rev-vdW-DF2 gives Pt5SSe8Te in P3m1 (+0.75% biaxial strain in the (0001) plane) a DOS within ~0.4 eV of E_F of 0.309 states/eV per atom, a strain energy of 1.165 meV atom⁻¹ and a direction-averaged in-plane stress σ_ip (positive for tension) of 1.260 GPa.
OFR2 predicts that In2 P4 Pb3 Zn2 in P-3m1, trigonal has a DOS within ~0.4 eV of E_F of 0.279 states/eV per atom.